Calculated properties

With DFT (PBEsol), we obtain for ZrCrN$_2$ (P-6m2, hexagonal) (remark: not the ground state) a net magnetic moment μ of 0.7 Bohr magnetons per atom.

With DFT (PBE), we obtain for CuVOTe (P4/nmm, tetragonal) a net magnetic moment μ of 0.5 Bohr magnetons per atom.

Calculations on MnNbSi$_2$ (P2$_1$, monoclinic) with DFT-LDA yield a net magnetic moment μ of 0.2 Bohr magnetons per atom.

With DFT (PBE), we obtain for Mn$_3$S$_2$Se (I-4m2, tetragonal) (FM ordering) a net magnetic moment μ of 2.5 Bohr magnetons per atom.

Calculations on double perovskite Ca$_2$WCrO$_6$ with PBE+U yield a net magnetic moment μ of 0.4 Bohr magnetons per atom.

Calculations on Mn$_3$Ir$_3$Sn$_2$ (P4mm, tetragonal) with r2SCAN meta-GGA yield a net magnetic moment μ of 1.3 Bohr magnetons per atom.

With DFT (PBEsol), we obtain for Fe$_3$Ni$_3$Si$_2$ (Pmmm, orthorhombic) ((100) in-plane biaxial strain of +2%, no out-of-plane cell relaxation) a net magnetic moment μ of 0.8 Bohr magnetons per atom.

Calculations on MoFe$_2$B$_4$ (Immm, orthorhombic) (-0.5% strain applied along the [010] axis) with DFT (PBEsol) yield a net magnetic moment μ of 0.2 Bohr magnetons per atom.

Calculations on ZrRuN$_2$ (P4/mmm, tetragonal) (at the lattice parameters of ZrCrN$_2$) with HSE06 hybrid DFT yield a net magnetic moment μ of 0.1 Bohr magnetons per atom.

With DFT-LDA, we obtain for Ni$_3$Cu$_4$ (I4/mmm, tetragonal) (at 16 GPa) a net magnetic moment μ of 0.1 Bohr magnetons per atom.

With DFT-LDA, we obtain for HCrSe$_2$ (Cmcm, orthorhombic) a net magnetic moment μ of 0.8 Bohr magnetons per atom.

Calculations on Sr$_2$FeOsO$_6$ (Fm-3m, cubic) with DFT (PBEsol) (remark: doubtful) yield a net magnetic moment μ of 0.2 Bohr magnetons per atom.

With DFT (PBE), we obtain for VRuS$_4$ (P2$_1$/c, monoclinic) (at 5 GPa) a net magnetic moment μ of 0.5 Bohr magnetons per atom.

With DFT (PBE), we obtain for FeNiO$_2$ (C2/m, monoclinic) ((100) biaxial strain, ε = -1%) a net magnetic moment μ of 0.0 Bohr magnetons per atom.

Calculations on Heusler MnPd$_2$Sb (+1.6% strain along [001], no Poisson relaxation) with r2SCAN+rVV10 yield a net magnetic moment μ of 1.1 Bohr magnetons per atom. In the lab, unstrained MnPd2Sb (L2_1 Heusler, Fm-3m) shows a saturation moment per atom of 1.1 μB.

With DFT (PBEsol), we obtain for CaCu5-type ThNi$_5$ ((0001) biaxial strain, ε = -0.75%) a net magnetic moment μ of 0.2 Bohr magnetons per atom.

With DFT-LDA, we obtain for MnFePd$_3$Ni$_3$ (P-4m2, tetragonal) a net magnetic moment μ of 1.2 Bohr magnetons per atom.

With DFT-LDA, we obtain for a sheet of VSnSe$_4$ (uniaxial ε = +2% along the shortest lattice translation) a net magnetic moment μ of 0.0 Bohr magnetons per atom.

Calculations on face-centered cubic cobalt with SCAN yield a net magnetic moment μ of 1.8 Bohr magnetons per atom. In the lab, it shows a saturation moment per atom of 1.7 μB (close-packed cubic).

Calculations on CoCu$_3$ (Cmmm, orthorhombic) with LAK yield a net magnetic moment μ of 0.5 Bohr magnetons per atom.

Calculations on CsCdMnF6 (Imma) with PBE+U yield a net magnetic moment μ of 0.0 Bohr magnetons per atom.

Calculations on Zr2Fe3Ge (P63/mmc) (+3% uniaxial strain along [0001]) with AM05 yield a net magnetic moment μ of 0.7 Bohr magnetons per atom.

With DFT-LDA, we obtain for CdMnSe$_2$ (R-3m, rhombohedral) ((0001) biaxial strain, ε = +2.4%) a net magnetic moment μ of 0.0 Bohr magnetons per atom.

Calculations on CuZr (Pm-3m) with DFT (PBE) (remark: doubtful) yield a net magnetic moment μ of 0.2 Bohr magnetons per atom.